Q: What does r2SCAN, of the electrons alone, at long wavelengths give for TlMg2SbTe4 (space group R-3m)?
A: The birefringence is 0.259 and the n is 3.939.

Q: What does r2SCAN, of the electrons alone, at long wavelengths give for AgScS2 (space group Fd-3m)?
A: The birefringence is 0.000 and the n is 2.857.

Q: What does r2SCAN, of the electrons alone, at long wavelengths give for RbSnBr3 (space group Imma)?
A: The birefringence is 0.113 and the n is 2.283.

Task: estimate the r2SCAN, of the electrons alone result for IrNbO2Cl4 (space group C2/m).
Answer: birefringence 0.657 and n 2.300

Q: What does HSE06, of the electrons alone, at long wavelengths give for GeSO4 (space group Pnma)?
A: The birefringence is 0.137 and the n is 1.621.

Task: estimate the r2SCAN, of the electrons alone, at long wavelengths result for Cs3LiAg2Te3 (space group P3m1).
Answer: birefringence 0.508 and n 2.348

Q: What does HSE06, of the electrons alone, at long wavelengths give for K2(ClF4)(HF2) (space group P4/mbm)?
A: The birefringence is 0.042 and the n is 1.416.

Q: What does r2SCAN, of the electrons alone, at long wavelengths give for TlErP2Se6 (space group P21)?
A: The birefringence is 0.051 and the n is 2.749.

Q: What does HSE06, of the electrons alone, at long wavelengths give for thorium nitride fluoride (space group P4/nmm)?
A: The birefringence is 0.326 and the n is 2.139.

Q: What does r2SCAN, of the electrons alone, at long wavelengths give for ordered TlI1.5Br0.5 (space group P21/m)?
A: The birefringence is 0.872 and the n is 2.553.

Task: estimate the r2SCAN, of the electrons alone, at long wavelengths result for Sn2SBr2 (space group P-3m1).
Answer: birefringence 0.647 and n 2.827

Q: What does HSE06, of the electrons alone, at long wavelengths give for calcite LuBO3 (space group R-3c)?
A: The birefringence is 0.075 and the n is 1.761.

Task: estimate the r2SCAN, of the electrons alone, at long wavelengths result for NaAlSe2 (space group Fdd2).
Answer: birefringence 0.044 and n 2.121

Task: estimate the r2SCAN, of the electrons alone, at long wavelengths result for NaCaSb (space group P-62m).
Answer: birefringence 0.009 and n 2.895

Task: estimate the r2SCAN, of the electrons alone, at long wavelengths result for NaBi3O4Cl2 (space group Amm2).
Answer: birefringence 0.166 and n 2.180

Task: estimate the r2SCAN, of the electrons alone, at long wavelengths result for ScC2O3 (space group P-1).
Answer: birefringence 0.325 and n 1.886